Calculations on orthorhombic CdZn2Te3 (Imm2) with PET-OMat-S (machine-learned potential) yield a cell volume per atom of 31.7 Å^3/atom.